DFT results

Task: estimate the PBEsol on r²SCAN+rVV10 geometries result for a short-circuited capacitor of tetragonal P4mm KNbO₃(001) with VN(001) electrodes (17 cation planes thick, ending in NbO2, rock-salt VN strained to fit the film, abrupt single-domain model) (remark: not checked against measurements; sensitive to the k-mesh; carriers spilled into the film in r2SCAN+rVV10, so barriers and fields reflect a pinned band edge, not the interface).
Answer: out-of-plane electric field in the film (negative when opposite to the polarization) -0.1 MV/cm